CdZnW2O8 (space group P2), +1.5% uniaxial strain along [010]; DFT (LDA); electron effective mass m*: 1.74 m₀
Pb2ZrGeO6 (space group Amm2, no. 38), in the unit cell of Pb2ZrSnO6; DFT (PBEsol); average nearest-neighbor distance ⟨d_NN⟩: 2.001 angstrom; average Ge-site bond length (6 nearest neighbors): 2.041 angstrom
Fe7Co4Ni3 (space group Pm, no. 6), under +2.25% shear between [001] and [010]; DFT (PBEsol); average nearest-neighbor distance ⟨d_NN⟩: 2.443 angstrom; shortest bond length from Ni to its first coordination sphere: 2.445 angstrom; largest Ni–ligand distance in the first coordination shell: 2.513 angstrom
Heusler TiFe2Sn (space group Fm-3m), -1.5% biaxial strain in the (001) plane, other dimensions held; DFT (PBEsol); wavenumber of the lowest-lying optical phonon at the Brillouin zone centre (negative if imaginary): 239.9 1/cm